{"compound": "Al5GaN6", "space_group": "No. 157", "method": "PBEsol", "lowest zone-center optical phonon frequency (negative if imaginary) [cm^-1]": 202.2, "average high-frequency dielectric constant": 4.743, "zero-frequency electronic refractive index (directional average)": 2.178, "n_e − n_o": 0.048}
{"compound": "MgGeN2", "space_group": "P3m1", "method": "PBE", "lowest zone-center optical phonon frequency (negative if imaginary) [cm^-1]": 156.6}
{"compound": "TiMoAl4", "space_group": "C2/m", "method": "PBEsol", "lowest zone-center optical phonon frequency (negative if imaginary) [cm^-1]": 127.9}
{"compound": "In3PAsSb", "space_group": "No. 8", "method": "PET-OMAD-S (machine-learned potential)", "lowest zone-center optical phonon frequency (negative if imaginary) [cm^-1]": 45.48}
{"compound": "Cu3BrI2", "space_group": "No. 44", "method": "PET-OMAD-S (machine-learned potential)", "lowest zone-center optical phonon frequency (negative if imaginary) [cm^-1]": 44.77}
{"compound": "CoAuIn2Al2", "space_group": "No. 166", "method": "PBE", "lowest zone-center optical phonon frequency (negative if imaginary) [cm^-1]": 70.38}
{"compound": "Fe2SbAsS2", "space_group": "No. 2", "method": "MACE-MPA-0 (machine-learned potential)", "lowest zone-center optical phonon frequency (negative if imaginary) [cm^-1]": 105.4}
{"compound": "Ge7C", "space_group": "P3m1", "method": "PBEsol", "lowest zone-center optical phonon frequency (negative if imaginary) [cm^-1]": 48.20}
{"compound": "BaSrCuO3", "space_group": "C2/m", "method": "MACE-MPA-0 (machine-learned potential)", "lowest zone-center optical phonon frequency (negative if imaginary) [cm^-1]": 69.73}
{"compound": "TaSiC2", "space_group": "No. 156", "method": "PET-OMAD-S (machine-learned potential)", "lowest zone-center optical phonon frequency (negative if imaginary) [cm^-1]": 63.77}
{"compound": "In2BrI", "space_group": "No. 38", "method": "PBEsol", "lowest zone-center optical phonon frequency (negative if imaginary) [cm^-1]": 13.01}
{"compound": "PtAuSn8", "space_group": "No. 21", "method": "PBEsol", "lowest zone-center optical phonon frequency (negative if imaginary) [cm^-1]": 39.77}
{"compound": "RbLuOS", "space_group": "No. 160", "method": "MACE-MPA-0 (machine-learned potential)", "lowest zone-center optical phonon frequency (negative if imaginary) [cm^-1]": 61.23}
{"compound": "CoNiAl2", "space_group": "No. 4", "method": "MEAM (force field)", "lowest zone-center optical phonon frequency (negative if imaginary) [cm^-1]": 129.4}
{"compound": "Ru2CoPtAl4", "space_group": "No. 123", "method": "PBEsol", "lowest zone-center optical phonon frequency (negative if imaginary) [cm^-1]": 84.98}
{"compound": "Hf2TiC3", "space_group": "No. 164", "method": "PBEsol", "lowest zone-center optical phonon frequency (negative if imaginary) [cm^-1]": 124.5}